Simulation summary

At the DFT-PBEsol level, cubic CoSrZn3 [Pm-3m] (at a pressure of 15 GPa) shows a DOS near E_F (about ±0.2 eV) of 0.408 states/eV per atom.